[r2SCAN and r2SCAN+rVV10] BiInSn2S5 in Cmc2_1, no. 36: largest purely electronic Pockels coefficient r_el = 3.66 pm/V